Within r2SCAN ΔSCF on r2SCAN+rVV10 geometries, a surface Ru atom (bonded to 9 Ru, and to 2 C of the adsorbate; 0.1 Å above the adsorbate-free surface's top heavy atom) beside intact adsorbed acetylacetone (enol) on pristine ruthenium (0001) substrate (coverage 0.99 per nm²) (remark: its lab check passed, but had no case like this) is found to have a Ru 3d5/2 core-electron binding energy (CEBE) from E<sub>F</sub> on a scale anchored to one measured line of 279.70 eV, a Ru 3d5/2 chemical shift referenced to the substrate's own Ru 3d5/2 line of -0.29 eV, an initial-state term of ΔE<sub>B</sub>(Ru 3d5/2) relative to the substrate line of -0.33 eV and a Ru 3d5/2 core-level shift from the substrate line (final-state part only) of 0.04 eV. A surface Ru atom (bonded to 6 Al and 4 Ru, and to C and O of the adsorbate; 0.1 Å above the adsorbate-free surface's top heavy atom; one of 3 alike) beside intact adsorbed dicobalt hexacarbonyl tert-butylacetylene on bare RuAl(110) surface (coverage 1.00 per nm²) was studied in r2SCAN ΔSCF on r2SCAN+rVV10 geometries (remark: its lab check passed, but had no case like this; its calibration, in a metal, may not carry over; at best metastable, as a reacted form is lower), where its Ru 3d5/2 core-electron binding energy (CEBE) from E<sub>F</sub> on a scale anchored to one measured line equals 278.97 eV.